First-principles data

| formula | symmetry | functional | result |
|---|---|---|---|
| cubic Zr3Al2O(211) surface | P4_132 | r2SCAN | specific surface energy 1.9 J/m² |
| hexagonal AlB2 | P6/mmm | r2SCAN | energy width ΔE of the transparent range above the lowest plasmon resonance 0.70 eV; width of the hyperbolic energy window 0.17 eV; CIE 1976 a,b chroma 14; CIELAB L* 81; a* (+ red, − green) 5; CIE 1976 colour parameter b* 13 |